r²SCAN on HSE06 geometries run on ferroelectric orthorhombic HfO2, Si-O pair (Si_Hf–O_i), charge +1, spin 1/2, about C1 symmetry, nucleus: O with 1 Si at 1.89 Å and 2 Hf at 2.09 to 2.17 Å, 2.39 Å from the atom with the most spin (remark: the electron may be partly the host's own) finished: ¹⁷O quadrupole coupling constant = -3.22 MHz, N↑ − N↓ in the atom's Voronoi cell = 0.058 electrons
r²SCAN+rVV10 run on SiHMe3 adsorbed on α-cristobalite SiO2(101) with 4.9 F per nm², coverage 0.61 per nm², intact finished: shortest nonbonded H···Si distance between adsorbate H and surface Si = 3.12 Å